Calculations on InGa3P2As2 in P1 with PET-MAD-S 1.6+D3(BJ) (machine-learned potential) yield a mean atomic volume of 22 Å^3/atom.
With DFT (PBEsol), we obtain for the (010) surface plane of iron diarsenide (FeAs2) in Pnnm (slab thickness = 18.0 Å) (remark: doubtful) a theoretical band gap of 0.0 eV. When bulk FeAs2 (marcasite, Pnnm) is measured, the band gap is 0.2 eV.